Calculated properties

When interstitial-type O defect near the boundary of non-crystalline HfO₂ on non-crystalline InGaZn₄O₇ (interface 2, 1.6 Å deep in a-HfO₂, charge +2 bonded to 1 O, charge -2 bonded to 1 Hf + 1 In + 2 Zn) is calculated with HSE06 hybrid DFT (remark: one site in one model; its depth differs with its charge; this method missed its lab check), the isotropic HFCC (17O) of the atom with the largest spin population, charge state +1 is -48.2 MHz.

We ran HSE06 hybrid DFT on the Au–Se complex (AuSi–SeSi) in diamond cubic Si (Fd-3m) (charge +2, spin 1/2, about Cs symmetry, nucleus: Si with 4 Si at 2.35 to 2.37 Å, 7.82 Å from the atom with the most spin, mean of 2 alike) and found that its atomic spin population (Voronoi partitioning) is 0.019 electrons, its s-projected spin magnetization within the atom's PAW sphere is 0.001 electrons, its integrated p spin density inside the atomic PAW sphere is 0.007 electrons and its atomic d spin population ρ_d (PAW sphere) is 0.001 electrons.

We ran ωB97M-V/SMD//B3LYP-D4 on the aqueous cleavage of the Ge-O bond of Ge(OH)F2-OSiH3 (a cluster model of SiGe's oxide) by water (3 further explicit waters, in pure water, associative path) (remark: this method missed its lab check) and found that its ΔE_el(TS4, H transfer) vs. separated reactants is -43.4 kJ mol⁻¹, its ΔE_elec of adduct IM4 relative to the isolated reactants is -54.1 kJ mol⁻¹, its electronic energy of the 5th TS (Ge-O bond breaks) minus the sum of the electronic energies of the isolated reactants is -43.8 kJ mol⁻¹ and its electronic energy of the product complex relative to the isolated reactants is -60.3 kJ mol⁻¹.

We ran ωB97X-D3(BJ) on the gas-phase formation of CuCl and BCl₂I from CuI and BCl₃ via ligand exchange and found that its entropy of reaction at 298 K and 1 bar is 10.9 J/(mol K) and its ZPE correction to ΔH_rxn is -1.6 kJ mol⁻¹.

When a short-circuited W(110)/Hf₀.₅Zr₀.₅O₂(001)/W(110) capacitor with a polar Pca2_1 film (8 cation planes, ordered alloy, bcc W strained to fit, abrupt single-domain slab, polarization taken from cubic fluorite, bottom to top, O interstitial sitting between cation planes 3 and 4 from the bottom, one per 79 Å², neutral cell) is calculated with r²SCAN+rVV10 (remark: not checked against measurements), the d_NN(O–Zr) for the added O, after relaxation is 2.14 Å, the distance from the added O to the nearest O (after relaxation) is 1.46 Å and the d_NN(O–Hf) for the added O, after relaxation is 2.09 Å.

When the first transition state in the aqueous cleavage of the In-O bond of In(OH)2(H2O)-OIn(OH)2(H2O) (a cluster model of In2O3) by two HF (3 further explicit waters, etchant at 1 mol/L, its parts already together, a path on which the metal first binds the new group; at this point: In-F forms) is calculated with ωB97M-V/SMD//B3LYP-D4, the In-O WBO (bond to leaving group) is 0.39, the partial charge on the central In from IAO population analysis is 1.60 e, the intrinsic atomic orbital (IAO) charge of the departing oxygen is -0.90 e and the Wiberg index for the partially formed In-F bond is 0.09.

When the F–Mg complex (FO–MgGa) in beta-Ga₂O₃ (C2/m) (charge state +1, S = 1/2, at the O site coordinated by 3 Ga (mean bond length 1.91 Å) and the Ga site coordinated by 6 O (mean bond length 2.00 Å), approximately C1 symmetry) is calculated with DD-PBE0 on HSE06 geometries, the total spin-up minus spin-down population of the F atoms is 0.00 electrons, the total spin-up minus spin-down population of the Ga atoms is -0.01 electrons, the total spin-up minus spin-down population of the Mg atoms is 0.00 electrons and the total spin-up minus spin-down population of the O atoms is 1.02 electrons.

When gaseous MgCl(NMe2) (name: chloro(dimethylamido)magnesium) is calculated with G0W0@ωB97X-D3(BJ)//ωB97X-D3(BJ) (remark: not checked against measurements), the vertical ionization energy from occupied level 8 (counted from the HOMO, degenerate levels as one) is 15.3 eV, the vertical ionization energy from occupied level 9 (counted from the HOMO, degenerate levels as one) is 15.8 eV, the vertical ionization energy from occupied level 10 (counted from the HOMO, degenerate levels as one) is 19.9 eV, the vertical ionization energy from occupied level 11 (counted from the HOMO, degenerate levels as one) is 22.7 eV, the vertical ionization energy from occupied level 12 (counted from the HOMO, degenerate levels as one) is 24.0 eV and the vertical ionization energy from occupied level 13 (counted from the HOMO, degenerate levels as one) is 26.9 eV.

When the gas-phase formation of HfH₃Cl and SiH₃Cl from HfH₂Cl₂ and SiH₄ via ligand exchange is calculated with transition-state theory with Eckart tunneling on ωB97M-V//ωB97X-D3(BJ) (remark: not checked against measurements), the log₁₀ of the rate coefficient in cm³ molecule⁻¹ s⁻¹ at 100 °C in the high-pressure limit is -29.2, the log₁₀ of the rate coefficient in cm³ molecule⁻¹ s⁻¹ at 200 °C in the high-pressure limit is -25.9, the log₁₀ of the rate coefficient in cm³ molecule⁻¹ s⁻¹ at 300 °C in the high-pressure limit is -23.7 and the log₁₀ of the rate coefficient in cm³ molecule⁻¹ s⁻¹ at 400 °C in the high-pressure limit is -22.2.

We ran RPBE//rev-vdW-DF2 on the dissociation of SiH₃* into SiH₂* and H* on the Si-terminated HfSi(210) surface (lattice parameters b < c < a) and found that its forward barrier E_a,fwd, referenced to the adsorbed reactant is 0.25 eV.

When the gas-phase protolysis SiH3N(CH3)2 + (CH3)3CNH2 → SiH2(N(CH3)2)(NHC(CH3)3) + H2 is calculated with r²SCAN-D4//ωB97X-D3(BJ) (remark: the same calculation in ωB97M-V missed its lab check on activation energies), the 298 K activation enthalpy for the singlet channel measured from the separated-reactant asymptote is 118.4 kJ mol⁻¹.

We ran r²SCAN ΔSCF on r²SCAN+rVV10 geometries on a surface Hf atom (bonded to 6 O, and to O of the adsorbate; 1.1 Å below the adsorbate-free surface's top heavy atom) beside intact adsorbed H2O on hydroxylated (001) face of monoclinic-phase HfO₂ bearing 7.6 bridging OH groups per square nanometer (coverage = 0.95/nm2) (remark: its lab check passed, but had no case like this; less sure for a transition metal in a compound) and found that its E_B(Hf 4f7/2) − E_B(substrate Hf 4f7/2) is 0.11 eV, its Hf 4f7/2 XPS shift due to initial-state effects, measured from the substrate's own peak is -0.14 eV and its final-state component of the Hf 4f7/2 CLS (referenced to the substrate line) is 0.25 eV.

We ran r²SCAN ΔSCF on an O atom (neighbours In at 2.05 Å (which has 5 O), In at 2.09 Å (6 O), In at 2.11 Å (6 O); 2.95 Å from the defect) at interstitial H (charge -1; as H on metal; nearest metals Zn at 1.7 Å, In at 1.9 Å, Zn at 2.9 Å, Zn at 3.4 Å and Ga at 3.5 Å) in amorphous indium gallium zinc oxide with an atomic ratio of In:Ga:Zn = 2:1:3 (remark: not checked against measurements; a learned potential made the glass; usually not the lowest form at this charge; includes a lasting rearrangement of the glass; without the cell's charged background, about 0.2 eV higher per unit of positive charge) and found that its O 1s chemical shift in binding energy, referenced to the average of all O sites in the defect-free film is -0.79 eV.

When the reaction SiCl* + H* → HCl* + Si* on Si-terminated tetragonal WSi2(112) precovered with 14.5 O per nm² (A = 1.24 nm²) is calculated with RPBE//rev-vdW-DF2 (remark: the surface itself rearranges; the layer rearranges into a higher form than its reference, and a lower one may exist; the layer rearranges into a lower form than its reference; the layer has a lower arrangement that the search missed; the barrier may be too high, as the path starts above the reactants' lowest state; may include a further rebuilding of the surface), the E_act vs. separately adsorbed reactants is 2.57 eV.

We ran TASK on substitutional W on the Si site near the Si₃N₄ surface covered with SiO₂ (site with 1 N and 3 O neighbors in amorphous SiO₂, 1.2 Å away from interface 2) (remark: one site in one model; shallow levels aren't counted; includes a wider rearrangement of the stack) and found that its q(E_F = E_VBM), a-Si₃N₄ is 1 e and its defect charge state with the Fermi level at the conduction band edge of amorphous Si₃N₄ is -2 e.

When the Re interstitial (Reᵢ) in WN (Pm-3m) is calculated with RPBE on r²SCAN geometries (remark: not checked against measurements; it pushes an atom of W off its site), the Re defect formation energy (reference: elemental bulk Re) is 1.65 eV.